First-principles data

BaCu(PO4)F (space group P2_12_12_1), 600 K by r²SCAN → heat-carrier mean free path (median) 10 nm, median group speed of heat-conducting phonon modes 2.5 km/s, median lifetime of heat-carrying phonons 3.8 ps
YSnF7 (space group P2_1/c), 600 K by r²SCAN → intragranular κ_lat along the a axis (grain size 100 nm) 1.4 W/(m·K), κ_L along b in a single 100 nm grain 1.4 W/(m·K), lattice thermal conductivity along the c axis within a single 100 nm grain 1.4 W/(m·K)